Q: What does r²SCAN+rVV10 give for AlCl3 adsorbed on fluorinated MgO(111), with 13.1 bridging F per nm² (coverage 1.09 × 10¹⁴ cm⁻², molecular state)?
A: The shortest bond from adsorbate Al to surface F is 2.03 angstrom and the largest change in Al–Cl bond distance upon adsorption is 0.023 angstrom.